First-principles data

Ba3NiScSiO4 in P4/nmm, (001) surface, no spin
functional: r2SCAN+rVV10
surface energy: 0.61 J/m²

Ca6HgSn2Te9 in P-31m, neutral Ca vacancy
functional: r2SCAN meta-GGA
change of the net moment by a vacancy: 0.00 μB